Calculated properties

According to r²SCAN, orthorhombic Mg$_3$Er$_4$Si$_2$ (Cmmm) has an enthalpy of formation of -0.41 eV/atom.

At the r²SCAN+rVV10 level, orthorhombic NbAlCl$_8$ (Immm) shows a magnetization M of 0.00 μB per atom.

At the r²SCAN level, tetragonal In$_2$CdGeN$_4$ (I$\bar{4}$2m) shows an elastic shear modulus of 63 GPa and an E of 166 GPa.

According to HSE, tetragonal ZnCdGe$_2$As$_4$ (I$\bar{4}$2m) has a volume per atom of 24.1 Å³ per atom.

At the r²SCAN level, hexagonal Tl$_2$Ge$_4$O$_9$ (P6$_3$/m) shows an enthalpy of formation of -1.61 eV/atom.

At the r²SCAN+rVV10 level, monoclinic GdLi$_2$SiN$_3$ (C2/m) shows a bulk modulus B$_0$ of 81 GPa.

According to r²SCAN, orthorhombic Cu$_2$BaSi (102) (Pmmn) has a specific surface energy of 0.85 J/m^2.

According to r²SCAN, orthorhombic ZnSiAs$_2$ (C222) has an effective static dielectric constant seen by a point charge of 12.7.

At the HSE level, SiN (P63/mmc) shows a calculated bandgap energy of 2.18 eV.

According to r²SCAN, tetragonal Al$_5$CoZr (P4/mmm) has a magnetization M of 0.00 μB per atom.

According to r²SCAN, larnite (Ca$_2$SiO$_4$) has an enthalpy of formation of -3.31 eV/atom. Experimentally, it has a formation enthalpy of -538 kcal/mol (β, single crystal, 298 K).

According to r²SCAN, Zr15N16 (Im-3m) has a magnetization M of 0.00 μB per atom.

According to HSE, tetragonal Ac$_2$O$_3$ (P4$_2$/nmc) has an enthalpy of formation of -3.38 eV/atom.

At the G₀W₀@r²SCAN level, LiZn8GaSe2S8 (P21) shows a calculated QP gap at the G0W0 level of 3.26 eV.

At the r²SCAN level, Ca2Lu6Hf2Te15 (P-1) shows a volume per atom of 33.5 Å³ per atom.

According to r²SCAN, a neutral O vacancy in HfTeO5 (P-1) (O-rich) has a formation energy E$_f$ of 2.07 eV.